We ran r2SCAN on Y on Pt's site in PtAl2 in Fm-3m (remark: not checked against measurements) and found that its defect formation energy of dissolved Y, chemical potentials fixed by bulk Y and bulk Pt is 3.46 eV.
We ran r2SCAN molecular dynamics on the recoil ejection of V from the surface of uncovered VN(100) substrate (8.125 eV primary knock-on atom V, 0.33 Å deeper than the outermost atom, 5 V–N bonds to the slab, directed along the normal toward vacuum, 0.67 nm² cell, 0 K, one simulation) and found that its potential energy change at 9.58 fs is 0.78 eV, its potential energy change at 20.09 fs is 1.75 eV, its potential energy change at 29.65 fs is 2.93 eV, its potential energy change at 43.39 fs is 4.74 eV, its potential energy change at 60.09 fs is 5.77 eV and its potential energy change at 82.55 fs is 6.59 eV.